{"compound": "grain-boundary Cr in bcc Mo, S3 (112)[11̄0] symmetric tilt boundary", "system": "on the most open Mo site of the GB, 1 solute/0.73 nm²", "method": "r²SCAN", "remark": "this method missed its lab check", "solute segregation energy, referenced to a substitutional site in bulk Mo (negative values favour segregation) [eV]": 0.01}